{"formula": "Al₅Cu₃", "sg": "#12", "xc": "r2SCAN+D3(BJ)", "density of states within about 0.2 eV of the Fermi level [states/eV per atom]": 0.310}
{"formula": "Sc3CoIn3Ge2", "sg": "P-62m", "xc": "DFT-PBEsol", "density of states within about 0.2 eV of the Fermi level [states/eV per atom]": 0.389, "shear modulus (Hill average) [GPa]": 58.75, "Young's modulus (Hill average) [GPa]": 146.3, "elastic constant C11 [GPa]": 167.4, "elastic constant C12 [GPa]": 62.40, "elastic constant C13 [GPa]": 63.34}
{"formula": "Al₄Co₃Rh", "sg": "#123", "xc": "vdW-DF3-opt1", "density of states within about 0.2 eV of the Fermi level [states/eV per atom]": 0.495}
{"formula": "RhTi₂", "sg": "#139", "xc": "rSCAN", "density of states within about 0.2 eV of the Fermi level [states/eV per atom]": 0.435, "mean Fermi velocity [10⁵ m/s]": 4.338}
{"formula": "SmNaO2", "sg": "R-3m", "xc": "DFT-PBEsol", "density of states within about 0.2 eV of the Fermi level [states/eV per atom]": 1.603, "mean Fermi velocity [10⁵ m/s]": 0.509, "spin polarisation near the Fermi level [%]": 99.84, "largest spin moment on one atom [μB]": 5.013}
{"formula": "Ir₂TiGe", "sg": "#225", "case": "on the lattice of FeIr2Ge", "xc": "optB88-vdW+SOC", "density of states within about 0.2 eV of the Fermi level [states/eV per atom]": 1.310}
{"formula": "Al₂Au₂CaSr", "sg": "#164", "xc": "hybrid DFT (HSE06)", "density of states within about 0.2 eV of the Fermi level [states/eV per atom]": 0.449}
{"formula": "AlNiCo₂", "sg": "#225", "case": "-1.6% uniaxial strain along [111]", "xc": "PBEsol+SOC", "density of states within about 0.2 eV of the Fermi level [states/eV per atom]": 1.009, "largest spin moment on one atom [μB]": 0.959, "largest orbital moment on one atom, in size [μB]": 0.055}
{"formula": "Ni₂CoTi", "sg": "#123", "case": "-2% biaxial strain in the (001) plane", "xc": "r2SCAN+SOC", "density of states within about 0.2 eV of the Fermi level [states/eV per atom]": 0.419, "largest spin moment on one atom [μB]": 0.820, "largest orbital moment on one atom, in size [μB]": 0.029}
{"formula": "SnS", "sg": "Pm-3m", "xc": "hybrid DFT (HSE06)", "density of states within about 0.2 eV of the Fermi level [states/eV per atom]": 0.372, "mean Fermi velocity [10⁵ m/s]": 6.512}
{"formula": "ZrHfB₄", "sg": "#191", "xc": "DFT-PBEsol", "density of states within about 0.2 eV of the Fermi level [states/eV per atom]": 0.102}
{"formula": "MoZr₂C₂", "sg": "#127", "xc": "SG4", "density of states within about 0.2 eV of the Fermi level [states/eV per atom]": 0.274}
{"formula": "SnPt₆Ta", "sg": "#123", "xc": "TM", "density of states within about 0.2 eV of the Fermi level [states/eV per atom]": 0.516}
{"formula": "Nb2V2B3", "sg": "C2/m", "xc": "optB88-vdW", "density of states within about 0.2 eV of the Fermi level [states/eV per atom]": 0.470}
{"formula": "La2BiAs", "sg": "P4/mmm", "case": "at 1 GPa", "xc": "r2SCAN+rVV10", "density of states within about 0.2 eV of the Fermi level [states/eV per atom]": 0.068}
{"formula": "In₂SnGeP₄", "sg": "#42", "case": "-3% biaxial strain in the (001) plane", "xc": "DFT (r2SCAN)", "density of states within about 0.2 eV of the Fermi level [states/eV per atom]": 0.131, "energy relative to the unstrained cell [meV/atom]": 15.14, "mean in-plane stress, positive in tension [GPa]": -3.327}
{"formula": "Ir₃Ca₂Si", "sg": "#166", "xc": "DFT-PBEsol", "density of states within about 0.2 eV of the Fermi level [states/eV per atom]": 0.619}
{"formula": "AuZnSb", "sg": "#186", "case": "+3% biaxial strain in the (0001) plane, other dimensions held", "xc": "rMS-RPBEl", "density of states within about 0.2 eV of the Fermi level [states/eV per atom]": 0.312}
{"formula": "La2Au2AlInGa4", "sg": "Pmm2", "xc": "DFT (r2SCAN)", "density of states within about 0.2 eV of the Fermi level [states/eV per atom]": 0.259, "shear modulus (Hill average) [GPa]": 43.59, "Young's modulus (Hill average) [GPa]": 112.0, "Poisson's ratio (Hill average)": 0.285, "longitudinal speed of sound in a polycrystal [km/s]": 4.128, "transverse speed of sound in a polycrystal [km/s]": 2.264}
{"formula": "GaAu₂Sc₃", "sg": "#123", "xc": "HSE12s", "density of states within about 0.2 eV of the Fermi level [states/eV per atom]": 0.403}
{"formula": "KHg4Bi3", "sg": "P4/mmm", "xc": "DFT-PBEsol", "density of states within about 0.2 eV of the Fermi level [states/eV per atom]": 0.406}
{"formula": "Zr₂BAs", "sg": "#63", "xc": "r2SCAN+SOC", "density of states within about 0.2 eV of the Fermi level [states/eV per atom]": 0.360}
{"formula": "InAu₆Ge", "sg": "#139", "xc": "WC", "density of states within about 0.2 eV of the Fermi level [states/eV per atom]": 0.314}
{"formula": "GaMn₄C₂As", "sg": "#187", "case": "spins ferromagnetic", "xc": "AM05", "density of states within about 0.2 eV of the Fermi level [states/eV per atom]": 0.622, "spin polarisation near the Fermi level [%]": -23.35, "largest spin moment on one atom [μB]": 1.751}